Computed values

MgYIr2Ga2 (space group P-3m1) by PBEsol -> ΔEf -0.6 eV atom⁻¹
Pt4CuAgGa2 (space group Cmmm) by HSE06 -> calculated band-gap energy 0.0 eV
Hf4AlP (space group I422) by SevenNet-0 (machine-learned potential) (remark: without LO-TO splitting) -> highest Γ-point phonon frequency 304 cm⁻¹
Hf2ZrN (space group Immm) by N12 -> atomic volume 17 Å^3/atom